r²SCAN+rVV10//rev-vdW-DF2 run on an adlayer of AlF on Ir(100), 1.19 nm² cell (remark: not checked against measurements) finished: adsorption energy per adsorbate averaged over the adlayer, 0.8 per square nanometre, negative if bound = -4.71 eV, adsorption energy per adsorbate averaged over the adlayer, 3.4 per square nanometre, negative if bound = -4.99 eV, adsorption energy per adsorbate averaged over the adlayer, 6.7 per square nanometre, negative if bound = -5.01 eV, adsorption energy per adsorbate averaged over the adlayer, 8.4 per square nanometre, negative if bound = -4.92 eV, adsorption energy per adsorbate averaged over the adlayer, 10.1 per square nanometre, negative if bound = -4.82 eV, adsorption energy per adsorbate averaged over the adlayer, 11.8 per square nanometre, negative if bound = -4.68 eV
RPBE//rev-vdW-DF2 run on CO/θ-CuAl2(101) (Al/Cu-terminated), slab cell with a surface area of 1.41 nm² (remark: not checked against measurements; the surface itself rearranges) finished: adsorption energy per adsorbate averaged over the adlayer, 8.5 per square nanometre, negative if bound = -0.22 eV, adsorption energy per adsorbate averaged over the adlayer, 10.7 per square nanometre, negative if bound = -0.18 eV, adsorption energy per adsorbate averaged over the adlayer, 12.8 per square nanometre, negative if bound = -0.10 eV